Simulation summary

Pt [#225], under [100] uniaxial tensile stress | DFT-r2SCAN (remark: a lower, probably false magnetic state was set aside; past the first instability in r2SCAN) | d(Pt–Pt) (most elongated Pt–Pt bond, tensile strain ε = 22.5%) 3.046 Å | d(Pt–Pt) (most elongated Pt–Pt bond, tensile strain ε = 25%) 3.080 Å | d(Pt–Pt) (most elongated Pt–Pt bond, tensile strain ε = 27.5%) 3.116 Å | d(Pt–Pt) (most elongated Pt–Pt bond, tensile strain ε = 30%) 3.153 Å | d(Pt–Pt) (most elongated Pt–Pt bond, tensile strain ε = 32.5%) 3.190 Å | d(Pt–Pt) (most elongated Pt–Pt bond, tensile strain ε = 35%) 3.227 Å